an isolated pair of neutral B and K atoms, lowest electronic state found, relative to the separate atoms / scalar-relativistic ωB97M-V (remark: not checked against measurements) / interaction energy (1.3 Å apart): 8.736 eV / interaction energy (1.4 Å apart): 6.271 eV / interaction energy (1.5 Å apart): 4.552 eV / interaction energy (1.6 Å apart): 3.259 eV / interaction energy (1.8 Å apart): 1.418 eV / interaction energy (2 Å apart): 0.269 eV